First-principles data

formula & case & theory & remark & result \\
\hline
(001)-oriented Si with an otherwise Cl-saturated 2×1 surface reconstruction & reaction SiF4(g) → SiF3* + F* (dissociative adsorption) at the two atoms of one dimer (bare Si and bare Si), 2.36 nm² cell & transition-state theory on HSE06-D3(BJ)//r2SCAN+rVV10 with a ωB97M-V cluster correction & r2SCAN+rVV10 missed its lab check on barriers & log10 of the number of barrier crossings per second per free site from the gas at 1 Torr and 400 °C 0.7; log10 of the number of barrier crossings per second per free site from the gas at 1 Torr and 600 °C 1.0; log10 of the number of barrier crossings per second per free site from the gas at 1 Torr and 800 °C 1.3; log10 of the number of barrier crossings per second per free site from the gas at 1 Torr and 1000 °C 1.5; base-10 logarithm of the forward reaction rate constant (s⁻¹) from the adsorbed complex at 400 °C 8.1; base-10 logarithm of the forward reaction rate constant (s⁻¹) from the adsorbed complex at 600 °C 8.8 \\
Cl-terminated Ge(111) (one Cl per surface Ge atom) & etch step (*Ge)3GeCl + HF(g) → (*Ge)3GeF + HCl(g) (HF replacing Cl), 1.25 nm² cell & transition-state theory on r2SCAN+rVV10 & this method missed its lab check on barriers & decadic logarithm of the barrier-crossing frequency per vacant site in s⁻¹ from the gas at 1 Torr and 25 °C -12.3; decadic logarithm of the barrier-crossing frequency per vacant site in s⁻¹ from the gas at 1 Torr and 250 °C -5.9; decadic logarithm of the barrier-crossing frequency per vacant site in s⁻¹ from the gas at 1 Torr and 600 °C -2.4; log10 k (k in s⁻¹, reaction from the adsorbed state, 25 °C) -6.3; log10 k (k in s⁻¹, reaction from the adsorbed state, 250 °C) 1.0 \\
H-covered Si(001)-2×1 & reaction SiH4(g) + H* → SiH3* + H2(g) (exchange with a surface group; the two bonds swap partners) at a surface Ge atom next to Ge, 2.36 nm² cell & transition-state theory on ωB97M-V//r2SCAN+rVV10 & not checked against measurements & log10 of the number of barrier crossings per second per free site from the gas at 1 Torr, 400 °C -15.0; log10 of the number of barrier crossings per second per free site from the gas at 1 Torr, 600 °C -10.7; log10 of the number of barrier crossings per second per free site from the gas at 1 Torr, 800 °C -7.9; log10 of the number of barrier crossings per second per free site from the gas at 1 Torr, 1000 °C -6.0; log10 of the surface reaction rate constant in s⁻¹, starting from the adsorbed state, at 400 °C -7.9 \\
amorphous SiO2 with 4.1 OH per nm² & etch step (*O)3SiF + CF2(g) → (*O)2SiF-CF2-*O (CF2 inserting into the Si-O back bond), at a site with one Si that starts bonded to F at 1.56, O at 1.61, O at 1.62 and O at 1.63 Å, whose 1.61 Å bond breaks, 1.45 nm² cell & transition-state theory on r2SCAN+rVV10 & this method missed its lab check on barriers; one patch of a glass that a learned potential made; one site of one small amorphous model; the surface is metastable, as it has a lower form & decadic logarithm of the barrier-crossing frequency per vacant site in s⁻¹ from the gas at 1 Torr and 25 °C -2.1; decadic logarithm of the barrier-crossing frequency per vacant site in s⁻¹ from the gas at 1 Torr and 250 °C -1.0; decadic logarithm of the barrier-crossing frequency per vacant site in s⁻¹ from the gas at 1 Torr and 600 °C -0.2; log10 k (k in s⁻¹, reaction from the adsorbed state, 25 °C) 1.3; log10 k (k in s⁻¹, reaction from the adsorbed state, 250 °C) 5.4; log10 k (k in s⁻¹, reaction from the adsorbed state, 600 °C) 7.5 \\
clean germanium (001) surface with a 2×1 reconstruction & reaction PH3(g) → PH2* + H* (dissociative adsorption; PH2 goes to the Ge atom and H to the Sn atom) at the two atoms of one dimer (bare Ge and bare Sn), 2.56 nm² cell & transition-state theory on HSE06-D3(BJ)//r2SCAN+rVV10 & r2SCAN+rVV10 missed its lab check on barriers & log10 of the number of barrier crossings per second per free site from the gas at 1 Torr, 300 °C 1.6; log10 of the number of barrier crossings per second per free site from the gas at 1 Torr, 400 °C 1.7; log10 of the number of barrier crossings per second per free site from the gas at 1 Torr, 500 °C 1.8; log10 of the surface reaction rate constant in s⁻¹, starting from the adsorbed state, at 300 °C 2.3; log10 of the surface reaction rate constant in s⁻¹, starting from the adsorbed state, at 400 °C 3.8; log10 of the surface reaction rate constant in s⁻¹, starting from the adsorbed state, at 500 °C 4.9 \\